Simulation summary

Formula	Symmetry	System	Method	Remark	Result
Tl2MgZnH6	No. 225	+2.4% biaxial strain in (110), no Poisson relaxation	DFT-PBEsol	-	average distance from each atom to its closest neighbor 2.074 Å; shortest Tl–neighbor distance in the first coordination shell 2.765 Å; maximum first-shell Tl–neighbour separation r_max 2.831 Å
gamma-silver sulfide iodide	-	-	PET-MAD-S 1.6 (machine-learned potential)	-	B_0 41 GPa
NaLaFeTaO6	No. 216	-	DFT-PBEsol	-	density of states N(E) averaged over approximately E_F ± 0.2 eV 0.324 states/eV per atom; largest local spin magnetic moment μ_spin 3.483 μB
TiMo4	No. 69	-	DFT-PBE	-	cell volume per atom 15.9 Å3/atom
Ge2SiC3	No. 156	-	r²SCAN+D3(BJ)	-	cell volume per atom 11.6 Å3/atom
Mg2CdZnO4	No. 123	-	DFT-PBE	doubtful: the gap is so narrow that the bands may be inverted	reciprocal of the direction-averaged inverse hole effective mass 0.624 m_e
Ag2TaNbO6	R3	-	DFT-PBEsol	-	CBM effective mass 0.67 m_e
Si7Ge3Sn4	No. 160	-	DFT (r2SCAN)	-	calculated band-gap energy 0.00 eV